α-quartz SiO2(10-10) with 7.6 vicinal silanols per 100 Å², etch step (*O)3Si(OH) + HF(g) → (*O)2SiF(OH) + *OH (HF breaking the Si-O back bond, with a neighbouring group of the surface as the proton's relay), periodic slab with a lateral area of 1.31 nm²; transition-state theory on HSE06-D3(BJ)//r²SCAN+rVV10 with a CCSD(T) cluster correction (remark: r2SCAN+rVV10 missed its lab check on barriers); common logarithm of the rate in s⁻¹ per empty site for crossing the barrier from the gas at 1 Torr and 25 °C: -27.4; common logarithm of the rate in s⁻¹ per empty site for crossing the barrier from the gas at 1 Torr and 250 °C: -14.9; common logarithm of the rate in s⁻¹ per empty site for crossing the barrier from the gas at 1 Torr and 600 °C: -8.2; log₁₀ of the surface reaction rate constant k (s⁻¹) from the adsorbed state at 25 °C: -26.8; log₁₀ of the surface reaction rate constant k (s⁻¹) from the adsorbed state at 250 °C: -10.2; log₁₀ of the surface reaction rate constant k (s⁻¹) from the adsorbed state at 600 °C: -1.3
2×1-reconstructed silicon (001) surface passivated with chlorine, reaction P(SiH3)3(g) + Cl* → P(SiH3)2* + SiH3Cl(g) (exchange with a surface group; the two bonds swap partners) at a surface Si atom, periodic cell with a 2.36 nm² cross section; transition-state theory on r²SCAN+rVV10 (remark: not checked against measurements); log_10 r for barrier crossing from the gas phase (r in s⁻¹ per unoccupied site, p = 1 Torr, T = 400 °C): -9.9; log_10 r for barrier crossing from the gas phase (r in s⁻¹ per unoccupied site, p = 1 Torr, T = 600 °C): -7.9; log_10 r for barrier crossing from the gas phase (r in s⁻¹ per unoccupied site, p = 1 Torr, T = 800 °C): -6.5; log_10 r for barrier crossing from the gas phase (r in s⁻¹ per unoccupied site, p = 1 Torr, T = 1000 °C): -5.6; log10 k for the surface reaction of the adsorbed reactant (k in s⁻¹, 400 °C): -0.9; log10 k for the surface reaction of the adsorbed reactant (k in s⁻¹, 600 °C): 1.4